First-principles data

Mg substitutional at the In site of freestanding single-layer InSe by DFT-HSE06 (remark: such sites, shapes and spins missed their lab check) -> net spin magnetic moment (q = +1) 0.0 Bohr magnetons, d(Mg–Se) to the nearest neighbour at q = +1 2.49 Å, Bader charge of the Mg atom in charge state +1 1.60 e, net spin magnetic moment (q = 0) 1 Bohr magnetons, d(Mg–Se) to the nearest neighbour at q = 0 2.53 Å, Bader charge of the Mg atom in charge state 0 1.57 e
free-standing 2H-MoTe2 monolayer with an adsorbed Os atom by DFT-HSE06 (remark: the same atoms are lower as another defect; such sites, shapes and spins missed their lab check) -> net spin magnetic moment (q = +1) 3 Bohr magnetons, d(Os–Te) to the nearest neighbour at q = +1 2.53 Å, height of the Os atom above the outermost atomic plane (q = +1) 1.36 Å, Bader charge of the Os atom in charge state +1 -0.06 e, net spin magnetic moment (q = 0) 2 Bohr magnetons, d(Os–Te) to the nearest neighbour at q = 0 2.49 Å
Ta substitutional at the Hf site of freestanding single-layer 1T-HfS2 by DFT-HSE06 (remark: such sites, shapes and spins missed their lab check) -> net spin magnetic moment (q = -1) 2 Bohr magnetons, d(Ta–S) to the nearest neighbour at q = -1 2.51 Å, Bader charge of the Ta atom in charge state -1 1.94 e, net spin magnetic moment (q = -2) 3 Bohr magnetons, d(Ta–S) to the nearest neighbour at q = -2 2.54 Å, Bader charge of the Ta atom in charge state -2 1.83 e
In dangling-bond defect (two In–P back bonds, one In–O) in the interfacial region of Al2O3 on In-terminated InP(001), 0.4 Å below interface 1 on the InP side, top Al2O3/cation-terminated InP(001) interface by DFT-HSE06 (remark: one site in one model) -> net spin polarization N↑ − N↓ in charge state 0 1 Bohr magnetons, length of the shortest bond formed by the In atom, with O, charge state 0 2.161 Å, IAO atomic charge of In for the defect in charge state 0 0.51 e, Hirshfeld spin on the main spin-bearing atom, In, q = 0 0.46 Bohr magnetons